Within RPBE-D3//r2SCAN+rVV10, SiH2I2 on Ge(100)-(2×1) where every dimer carries one OH on one atom and one H on the other, the OH always on the same side of the row (coverage 0.78 per nm², reacted: split into SiO2H3I (with H2O2 from the surface, unbound), H (on Ge) and I (on Ge), 1 Si-H and 1 I-Si bonds opened) (remark: not checked against measurements; other products may be lower) is found to have an E_ads for reactive adsorption from the gas phase (negative if exothermic) of -2.46 eV.
Within HSE06-D3//r2SCAN+rVV10, InMe3 adsorbed on GaAs(110), with one OH on each top Ga and one H on each top As (coverage 0.74 per nm², reacted: split into InC2H8O (with H2O from the surface, unbound) and CH3 (on Ga), 1 In-C bond opened) (remark: not checked against measurements; the surface is metastable, as it has a lower form; other products may be lower) is found to have an E_ads for reactive adsorption from the gas phase (negative if exothermic) of -1.86 eV.
Within rev-vdW-DF2//r2SCAN+rVV10, MoF6 adsorbed on hydroxylated wurtzite ZnO(10-10), with 3.0 terminal OH, 3.0 bridging OH and 3.0 H2O per nm² (coverage 0.75 per nm², reacted: MoOF6 (with O from the surface, on Zn)) (remark: not checked against measurements; other products may be lower) is found to have an E_ads for reactive adsorption from the gas phase (negative if exothermic) of -1.77 eV.
SiH2Cl2 on GaN(10-10) with OH on all top Ga sites and H on all top N sites, one per site (coverage 1.01 per nm², reacted: split into SiOH3Cl (with OH from the surface, unbound) and Cl (on Ga), 1 Si-Cl bond opened) was studied in HSE06-D3//r2SCAN+rVV10 (remark: not checked against measurements; other products may be lower), where its E_ads for reactive adsorption from the gas phase (negative if exothermic) equals -1.59 eV.